Within HISS, orthorhombic Mg3RuPd2InGe2 (Amm2) is found to have a cell volume per atom of 16.7 Å³/atom.
FrAg2CuS2 (C2/m) was studied in GAM, where its lowest Γ-point phonon frequency excluding acoustic modes (imaginary reported as negative) equals 32.63 cm^-1.
rhombohedral Sr2CoGe (R3m) (ε_[0001] = +2%, uniaxial) was studied in HSE06 hybrid DFT, where its calculated band gap equals 0.00 eV.
Within BEEF-vdW, tetragonal Sc5Co4Pd (P4/mmm) (remark: doubtful: it includes the strain energy of another functional's geometry) is found to have a formation energy per atom of -0.47 eV/atom.
Within r²SCAN+D3(BJ), LuHBrI (P-3m1) (P-3m1 order with 15% unlike pairs) is found to have a formation energy per atom of -1.63 eV/atom.
Within MACE-MPA-0 (machine-learned potential), AgNi2VS4 (P-42m) (-1% biaxial strain in the (001) plane) is found to have an E_strain of 0.922 meV per atom and a mean in-plane stress σ∥ (positive = tensile) of -0.709 GPa.
Within HSE06 hybrid DFT, cubic Cr2Ir (Fd-3m) is found to have a cell volume per atom of 12.0 Å³/atom.
Within HSE06+BSE, rhombohedral SrMg2V2O8 (R3m) is found to have a binding energy Eb of the lowest-energy direct exciton of 1.687 eV, a lowest bright exciton energy of 3.117 eV and a BSE refractive index at 589 nm of 2.079.
Within PET-MAD-S 1.6 (machine-learned potential), Sn2GeSi5 (Ima2) is found to have a formation energy per atom of 0.13 eV/atom.
Within r2SCAN meta-GGA, monoclinic ordered Ge0.875Si0.125 (Cm) (ε_[100] = +0.75%, uniaxial) is found to have an E_strain of 0.564 meV per atom and a longitudinal stress in uniaxial tension (+) or compression (−) of 1.270 GPa.
Within HSE06 hybrid DFT, orthorhombic AgTiSnS4 (Imma) is found to have a density of states within about 0.4 eV of the Fermi energy of 0.224 states/eV per atom.
In4Al3P6Sb (R3m) (on the lattice of In4Al3As6Sb) was studied in HSE06 hybrid DFT, where its calculated min. direct gap equals 0.690 eV.